{"formula": "rutile germania", "case": "-1% biaxial strain in the (001) plane", "xc": "DFT (PBE)", "lattice strain Δd/d0 of the (001) planes [%]": 0.633}
{"formula": "Cu3Sn", "sg": "P63/mmc", "case": "+1.5% uniaxial strain along [1-100]", "xc": "r2SCAN meta-GGA", "remark": "doubtful: the k-mesh, or the interpolation on it, may be too coarse", "cell parameter along the c axis [angstrom]": 4.231}
{"formula": "Nb2WMoS8", "sg": "Pmm2", "case": "+2% uniaxial strain along [100]", "xc": "PBE+D3(BJ)", "volume [Å³ per atom]": 18.3}
{"formula": "Mg6Zn2Te7Se", "sg": "Imm2", "xc": "DFT (PBEsol)", "largest Mg–ligand distance in the first coordination shell [angstrom]": 3.124}
{"formula": "BiPtSr", "sg": "P-6m2, hexagonal", "case": "at 2 GPa", "xc": "DFT (PBEsol)", "volume [Å³ per atom]": 25.7}
{"formula": "LuAP", "sg": "R32, rhombohedral", "case": "on the lattice of GaAlO3", "xc": "DFT (PBEsol)", "average nearest-neighbor distance [angstrom]": 1.873, "⟨dNN⟩ (Lu site, 6-fold coordination) [angstrom]": 2.081}
{"formula": "ordered Hf0.5Ti0.5NiSn", "sg": "Pmn21, orthorhombic", "case": "+3% biaxial strain in the (100) plane", "xc": "HSE03", "theoretical Eg (direct) [eV]": 0.221}
{"formula": "SnHfSrBaO6", "sg": "Pmmm, orthorhombic", "xc": "DFT (PBE)", "electron effective mass m* [mₑ]": 0.35}